DFT results

S8SnTa2V (space group Pmm2) was studied in rVV10, where its calculated bandgap energy equals 0.00 eV. Au4BiCa4Sb3 (space group P-43m) (lattice fixed to that of Sr4Au4BiSb3) was studied in DFT-HSE06, where its calculated bandgap energy equals 0.00 eV. CMn3Zn (space group Pm-3m) (biaxial ε∥ = -2.4%, (110) plane) was studied in DFT-HSE06, where its calculated bandgap energy equals 0.00 eV. Within DFT-HSE06, SrGeF6 (space group Fm-3m) (remark: doubtful: two programs disagree under PBEsol) is found to have a calculated bandgap energy of 8.66 eV. Within DFT-PBEsol, Au2BaO4 (space group I4_1/a) (-1.2% uniaxial strain parallel to [001]) is found to have a calculated bandgap energy of 1.60 eV. Within r2SCAN+rVV10, CuGeP2 (space group I-42d) (biaxial ε∥ = +1%, (001) plane) is found to have a calculated bandgap energy of 0.00 eV. Within DFT-HSE06, MnO6Pt3 (space group Cmmm) (remark: not the ground state) is found to have a calculated bandgap energy of 1.24 eV. ordered Mg0.5Zn0.5O (space group P3m1) (+2% (0001) biaxial strain, out-of-plane dimension fixed) was studied in DFT-PBEsol, where its calculated bandgap energy equals 1.51 eV. Measurements on Mg0.5Zn0.5O (alloy) find a band gap of 4.5 eV (film, metastable solid solution).